According to r2SCAN meta-GGA, hexagonal NaAuTe in P63/mmc has an energy of formation of -0.61 eV/atom.
According to rev-vdW-DF2, AuBrCl2 in C2/m has a density of 5.03 g/cm³.
At the HSE06 hybrid DFT level, La4(BH4)2(BO3)3(OH) in C2 shows a volume of 11.3 Å³/atom.
At the r2SCAN+rVV10 level, rhombohedral RbPb2IO6 in R3 (remark: without LO-TO splitting) shows a top optical phonon of 671 cm-1.
According to DD-r2SCANH with spin-orbit coupling, monoclinic Sr3O(O2)2 in C2/m has an excess of the least direct gap over the band gap by DD-r2SCANH of 0.02 eV.
According to GGA-PBEsol, orthorhombic V2CoB in Cmcm has an energy of formation of -0.43 eV/atom.
According to HSE06 hybrid DFT, Al2Si2O7 in P-31m has a static permittivity of 5.7.
At the r2SCAN meta-GGA level, hexagonal YZn3N3 in P63/mmc shows a density of 6.30 g/cm³, an energy above competing phases of -42 meV/atom and a cohesive energy of 3.89 eV/atom.
At the r2SCAN meta-GGA level, tetragonal RaZnPF in P4/nmm shows a volume of 21.6 Å³/atom.
At the r2SCAN meta-GGA level, tetragonal LaHg2Si2 in I4/mmm shows a highest vibration at Γ, without the longitudinal shift of 227 cm⁻¹ and a lowest optical vibration of -16 cm⁻¹.
At the r2SCAN meta-GGA level, tetragonal CdGe2S4 in I-4 shows an electronic permittivity by r2SCAN of 7.89.
Measurements on LaI3 (Cmcm) find a density of 5.63 g/cm³. At the r2SCAN+D4 level, LaI3 in Cmcm shows a density of 5.39 g/cm³ and an energy above competing phases of -183 meV/atom.
At the r2SCAN meta-GGA level, rhombohedral CoNiSi4 in R-3m shows a resistivity at 300 K of a square wire 8 nm wide in r2SCAN of 21.0 μΩ cm.
According to derived from perturbation theory for the dielectric response (r2SCAN), monoclinic ZrO(OH)2·6H2O in P2/m has a largest principal refractive index of 1.68 and a largest principal Born charge of Zr of 7.89 e.
At the HSE06 hybrid DFT level, rhombohedral TaHSe2 in R3m shows a theoretical least direct gap of 2.63 eV and a theoretical band gap with spin-orbit coupling of 2.09 eV.
At the r2SCAN meta-GGA level, tetragonal BeB2Se4 in I-42m shows an electronic permittivity of 7.18, a lowest optical vibration at Γ of 147 cm⁻¹, a highest vibration at Γ, with the longitudinal shift of 703 cm⁻¹ and a polar coupling factor 1/ε∞ − 1/ε0 of 0.0245.